Calculated properties

Crystal & Space group & Case & Method & Remark & Result \\
\hline
LaSH & P$\bar{6}$m2, #187 & - & PBEsol & without LO-TO splitting & highest phonon wavenumber at q = 0 (without LO–TO splitting) 1133 cm^-1 \\
Zr$_{2}$PdMn$_{3}$Al$_{2}$ & P3m1, #156 & +0.8% biaxial strain in the (10-10) plane & SevenNet-0 (machine-learned potential) & - & strain energy 1.138 meV/atom; half-trace of the in-plane stress tensor (compression negative) 1.383 GPa \\
EuZnBi & P6$_{3}$/mmc, #194 & - & PBEsol+SOC & - & electronic density of states near the Fermi level (within about 0.2 eV) 0.923 states/eV per atom; maximum spin magnetic moment on a single atom 6.594 μ_B; largest single-atom μ$_{orb}$ (magnitude) 0.201 μ_B \\
Cu$_{5}$Al$_{4}$ & I4/mmm, #139 & -1% uniaxial strain along [100] & r2SCAN & - & electronic density of states near the Fermi level (within about 0.2 eV) 0.295 states/eV per atom; strain energy 0.391 meV/atom; axial stress under uniaxial loading (tensile positive) -1.132 GPa \\
ZnRhF$_{6}$ & P3, #143 & - & r2SCAN & - & formation energy from the elements -2.0 eV per atom \\
GaBiS & C2/m, #12 & - & r2SCAN+D3(BJ) & - & average volume per atom 27 Å^3/atom \\
Co5Fe2 & C2/m & - & PBEsol & - & electronic density of states near the Fermi level (within about 0.2 eV) 1.018 states/eV per atom; spin polarization P close to the Fermi level -54.25 %; maximum spin magnetic moment on a single atom 2.471 μ_B \\
Ti$_{3}$MoRu$_{3}$Co & P4mm, #99 & +1% biaxial strain in the (100) plane & HSE06 & - & computed bandgap energy 0.0 eV \\